Calculated properties

Crystal; Symmetry; Case; Method; Result
rhombohedral AgMn3Fe2O8; R3m; at 3 GPa; PBE; net moment 1.1 μB per atom
Cs3Rb; Fm-3m; -2% biaxial strain in the (111) plane; PBE; volume 105 Å³ per atom